Computed values

crystal	space group	case	functional	remark	result
Sr2GaSiP	P21/m	N on Si's site, in the growth that favours it most	r²SCAN+rVV10 with HSE06 band edges	-	defect formation energy at the valence band maximum (q = +1) 3.01 eV; defect formation energy at the valence band maximum (q = 0) 3.30 eV; defect formation energy at the valence band maximum (q = -1) 3.60 eV
Bi2S6O21	P-1	nitrogen substituting for oxygen, most favourable growth environment for this defect, position 2i, (x, y, z) = (0.26, 0.72, 0.44)	r²SCAN with HSE06 band edges	-	defect formation energy at the valence band maximum (q = +1) 2.39 eV; defect formation energy at the valence band maximum (q = 0) 3.15 eV; defect formation energy at the valence band maximum (q = -1) 5.23 eV
LiNbO3-type magnesium metastannate	-	oxygen-site vacancy, at the chemical potential limit most favorable to the defect	r²SCAN with HSE06 band edges	further charges may be stable	defect formation energy at the valence band maximum (q = +2) -3.52 eV; defect formation energy at the valence band maximum (q = +1) -0.93 eV; defect formation energy at the valence band maximum (q = 0) 1.93 eV
RbC4N5	P21/c	O on N's site, site 4e at 0.43 0.22 0.77, in equilibrium with the phases into which the crystal would decompose	r²SCAN with HSE06 band edges	-	defect formation energy at the valence band maximum (q = +1) 0.05 eV; defect formation energy at the valence band maximum (q = 0) 2.51 eV; defect formation energy at the valence band maximum (q = -1) 6.36 eV